First-principles data

At the the study of a defect in DD-RSH-CAM (with r2SCAN's lattice and size correction) level, the Ca_{i} defect in Ca2 Mg1 O3 (space group P-3m1) shows a DD-RSH-CAM depth of the defect's deepest level from the nearer band edge of 1.12 eV.
At the the study of a defect in DD-RSH-CAM (with r2SCAN+rVV10's lattice and size correction) level, the N_{i} defect in alpha-diarsenic triselenide shows a DD-RSH-CAM depth of the defect's deepest level from the nearer band edge of 0.16 eV.
According to the study of a defect in DD-RSH-CAM (with r2SCAN+rVV10's lattice and size correction), interstitial Ni in wurtzite CdS (space group P63mc) has a DD-RSH-CAM depth of the defect's deepest level from the nearer band edge of 0.83 eV.